rev-vdW-DF2 gives the reaction H2* + I* → HI* + H* on Sc/Si-terminated ScSi(010) (axes c < a < b) a d(H–H) at the saddle point for the bond being cleaved of 2.71 Å, a length of the forming H-I bond in the transition state of 1.69 Å, a rigid-slab imaginary frequency at the first-order saddle point, given as a positive number of 46 1/cm, a net Bader charge on the adsorbate in the activated complex of -0.79 e and a ZPE correction to the forward barrier of -0.08 eV. rev-vdW-DF2 gives the reaction H2* → 2 H* on Ru/Si-terminated CsCl-type RuSi(110) precovered with 6.2 P per nm² (simulation cell of 0.97 nm² in the surface plane) a d(H–H) at the saddle point for the bond being cleaved of 0.79 Å, a rigid-slab imaginary frequency at the first-order saddle point, given as a positive number of 521 1/cm, a net Bader charge on the adsorbate in the activated complex of 0.00 e and a ZPE correction to the forward barrier of 0.03 eV. rev-vdW-DF2 predicts that the reaction H2* + I* → HI* + H* on Al/Cu-terminated θ-CuAl2(101) has a d(H–H) at the saddle point for the bond being cleaved of 1.26 Å, a length of the forming H-I bond in the transition state of 1.77 Å, a rigid-slab imaginary frequency at the first-order saddle point, given as a positive number of 362 1/cm, a net Bader charge on the adsorbate in the activated complex of -0.64 e and a ZPE correction to the forward barrier of -0.06 eV.